Calculations on LaIrB (space group P2$_1$/c) with PBEsol yield a magnetic moment of 0.00 μ_B/atom. With G0W0@r²SCAN, we obtain for Pt$_2$Ag$_4$Zn (space group I4/mmm) a τ$_e$ at 2 eV (G₀W₀) of 11.7 fs, a hot-electron inelastic mean free path at 2 eV calculated with G0W0 of 13.9 nm, a hot-electron inelastic mean free path at 5 eV calculated with G0W0 of 3.2 nm, a G0W0 hole lifetime at 2 eV of 6.7 fs and a hole IMFP at 2 eV (G0W0) of 1.9 nm.